{"compound": "Si-F acid hydrolysis of SiH(SiH3)2-F with H3O⁺ (halogen-etched Si cluster model, aqueous)", "system": "3 further explicit waters, etchant at 1 mol/L, associative path", "method": "r2SCAN-D4/SMD//B3LYP-D4", "remark": "this method missed its lab check; no saddle was found, so a constrained structure stands in for it; probably too high, as the hydronium must stay beside the bond", "Gibbs energy of activation Δ‡G for TS1 measured from the isolated reactants (formation of the Si-O bond, 25 °C) [kJ mol⁻¹]": 74.3}
{"compound": "the aqueous cleavage of the Ge-Ge bond of GeH2(GeH3)-GeH3 (a cluster model of germanium) by F⁻ with NH4⁺", "system": "3 further explicit waters, etchant at 1 mol/L, its parts already together, direct path with no adduct", "method": "r2SCAN-D4/SMD//B3LYP-D4", "remark": "this method missed its lab check; no saddle was found, so a constrained structure stands in for it", "Gibbs free energy of the first transition state (Ge-F bond formation and Ge-Ge bond cleavage) relative to the separated reactants at 25 °C [kJ mol⁻¹]": 144.4, "ΔG‡(TS2) with respect to the separated reactants for Ge–O bond formation at 25 °C [kJ mol⁻¹]": 149.3}
{"compound": "Si–O bond-breaking reaction of the SiO2 model cluster Si(OH)2F-OSiH3 with AcOH in water", "system": "3 further explicit waters, etchant at 1 mol/L, associative path", "method": "ωB97M-V/C-PCM//B3LYP-D4", "remark": "this method missed its lab check; in ωB97M-V/SMD it lies below a neighboring minimum, so is no barrier from that side", "relative Gibbs free energy of TS1 (Si-O bond forming and 2 H transfers, 25 °C, separated reactants set to zero) [kJ mol⁻¹]": 43.8, "G(TS2) − G(separated reactants) for H transfer at 25 °C [kJ mol⁻¹]": 70.2}
{"compound": "oxidation of the Ge–Si bond in the SiGe cluster model GeH(GeH3)(SiH3)-SiH3 by H2O2 in aqueous solution", "system": "3 further explicit waters, etchant at 1 mol/L, multistep oxidation", "method": "PBE0-D3(BJ)/SMD//B3LYP-D4", "remark": "this method missed its lab check; no saddle was found, so a constrained structure stands in for it", "Gibbs energy of the first transition state relative to the separated reactants (Si-O forms, Ge-Si breaks and 2 H transfers, 25 °C) [kJ/mol]": 115.1}
{"compound": "aqueous Si-Br scission on post-halogen-etch Si (SiH2(SiH3)-Br cluster) with F⁻ as the attacking species", "system": "3 further explicit waters, etchant at 1 mol/L, associative path", "method": "ωB97M-V/SMD//B3LYP-D4", "remark": "this method missed its lab check; no saddle was found, so a constrained structure stands in for it", "Gibbs energy of activation Δ‡G for TS1 measured from the isolated reactants (formation of the Si-F bond, 25 °C) [kJ mol⁻¹]": 30.7, "ΔG of TS2 vs. separated reactants (Si–Br cleavage, 25 °C) [kJ mol⁻¹]": -13.5}
{"compound": "aqueous Si-Cl scission on post-halogen-etch Si (Si(SiH3)3-Cl cluster) with F⁻ as the attacking species", "system": "6 further explicit waters, etchant at 1 mol/L, associative path", "method": "ωB97M-V/C-PCM//B3LYP-D4", "remark": "this method missed its lab check; no saddle was found, so a constrained structure stands in for it", "Gibbs energy of activation Δ‡G for TS1 measured from the isolated reactants (formation of the Si-F bond, 25 °C) [kJ mol⁻¹]": 29.8, "ΔG of TS2 vs. separated reactants (Si–Cl cleavage, 25 °C) [kJ mol⁻¹]": 6.1}
{"compound": "Ge-Si bond breaking by HF2⁻(aq) in SiGe modeled as a GeH(GeH3)2-SiH3 cluster", "system": "3 further explicit waters, etchant at 1 mol/L, direct path with no adduct", "method": "PBE0-D3(BJ)/SMD//B3LYP-D4", "remark": "this method missed its lab check; no saddle was found, so a constrained structure stands in for it", "free energy ΔG at 25 °C of the first activated complex, in which Ge-F forms as Ge-Si breaks, taking the separated reactants as zero [kJ mol⁻¹]": 183.7}
{"compound": "the aqueous cleavage of the Si-Si bond of SiH2(OH)-SiH2CH3 (a cluster model of carbon-doped silicon) by HF", "system": "3 further explicit waters, etchant at 1 mol/L, associative path", "method": "ωB97M-V/C-PCM//B3LYP-D4", "remark": "this method missed its lab check; in ωB97M-V/SMD it lies below a neighboring minimum, so is no barrier from that side", "relative Gibbs free energy of TS1 (Si-F bond forming and 2 H transfers, 25 °C, separated reactants set to zero) [kJ mol⁻¹]": 66.4}
{"compound": "aqueous HCl etch reaction that breaks the Ga-O bond of [Ga(OH)3-OSi(OH)3]⁻ (Ga-silicate model cluster)", "system": "3 further explicit waters, etchant at 1 mol/L, its parts already together, a path on which the metal first binds the new group", "method": "LC-ωPBE-D3(BJ)/SMD//B3LYP-D4", "remark": "this method missed its lab check; the vibrations don't confirm a saddle; includes the metal's uptake of water; the metal may hold too few waters; forms with a further bridge, which can be much lower, were left out", "Gibbs energy of activation Δ‡G for TS1 measured from the isolated reactants (formation of the Ga-Cl bond, 25 °C) [kJ mol⁻¹]": -15.5}
{"compound": "aqueous cleavage of the Sn-O bond of Sn(CH3)(OH)2-OSn(OH)2CH3 (a cluster model of a tin-oxo resist) by acetic acid", "system": "3 further explicit waters, etchant at 1 mol/L, a path on which the metal first binds the new group", "method": "r2SCAN-D4/SMD//B3LYP-D4", "remark": "this method missed its lab check; no saddle was found, so a constrained structure stands in for it; includes the metal's uptake of water; the metal may hold too few waters; forms with a further bridge, which can be much lower, were left out", "Gibbs energy of activation Δ‡G for TS1 measured from the isolated reactants (formation of the Sn-O bond, 25 °C) [kJ mol⁻¹]": -2.6, "Gibbs energy of the second transition state relative to the separated reactants (Sn-O forms and Sn-O breaks, 25 °C) [kJ/mol]": -13.4}
{"compound": "the aqueous oxidation of the Ge-Ge bond of GeH(OH)2-GeH3 (a cluster model of germanium) by H2O2", "system": "3 further explicit waters, etchant at 1 mol/L, multistep oxidation", "method": "LC-ωPBE-D3(BJ)/SMD//B3LYP-D4", "remark": "this method missed its lab check; in ωB97M-V/SMD it lies below a neighboring minimum, so is no barrier from that side", "relative Gibbs free energy of TS1 (Ge-O bond forming and 2 H transfers, 25 °C, separated reactants set to zero) [kJ mol⁻¹]": 87.6}
{"compound": "aqueous cleavage of the Si-H bond of Si(OSiH3)(SiH3)2-H (a cluster model of silicon's native oxide) by water", "system": "3 further explicit waters, in pure water, associative path", "method": "LC-ωPBE-D3(BJ)/SMD//B3LYP-D4", "remark": "this method missed its lab check; in ωB97M-V/SMD it lies below a neighboring minimum, so is no barrier from that side", "relative Gibbs free energy of TS1 (Si-O bond forming and 2 H transfers, 25 °C, separated reactants set to zero) [kJ mol⁻¹]": 87.9}